Calculated properties

## C15 NaPt₂ (Fd-3m)
optB88-vdW results
enthalpy of formation: -0.42 eV atom⁻¹